{"formula": "tetragonal Zr₃Ru₂Ag", "sg": "P4/mmm", "xc": "r2SCAN", "ε2^inter(0.5 eV)": 41, "ε2^inter(0.75 eV)": 36, "ε2^inter(1 eV)": 47, "ε2^inter(1.25 eV)": 36, "ε2^inter(1.5 eV)": 28, "ε2^inter(2 eV)": 20}
{"formula": "tetragonal Ti₂Ni₂Sn", "sg": "P4/mbm", "xc": "r2SCAN", "ε2^inter(3 eV)": 18, "ε2^inter(5 eV)": 9.9}
{"formula": "HfTa5Mn6", "sg": "Cmmm", "xc": "r2SCAN", "ε2^inter(3 eV)": 30, "ε2^inter(5 eV)": 14}
{"formula": "antiperovskite Fe₃AgN", "xc": "r2SCAN", "ε2^inter(0.5 eV)": 39, "ε2^inter(0.75 eV)": 38, "ε2^inter(1 eV)": 23, "ε2^inter(1.25 eV)": 18, "ε2^inter(1.5 eV)": 20, "ε2^inter(2 eV)": 19}
{"formula": "tetragonal ZrNiPdAl₅", "sg": "I4mm", "xc": "r2SCAN", "ε2^inter(3 eV)": 17, "ε2^inter(5 eV)": 11}
{"formula": "tetragonal ZrV₂B₂", "sg": "I4/mmm", "xc": "r2SCAN", "ε2^inter(3 eV)": 19, "ε2^inter(5 eV)": 10}
{"formula": "orthorhombic Pd₃Pt₄Sn", "sg": "Pmma", "xc": "r2SCAN", "ε2^inter(3 eV)": 11, "ε2^inter(5 eV)": 5.9}
{"formula": "tetragonal Sr₂Ag₃In₄Ga", "sg": "P4̄m2", "xc": "r2SCAN", "ε2^inter(0.5 eV)": 96, "ε2^inter(0.75 eV)": 43, "ε2^inter(1 eV)": 21, "ε2^inter(1.25 eV)": 20, "ε2^inter(1.5 eV)": 21, "ε2^inter(2 eV)": 13}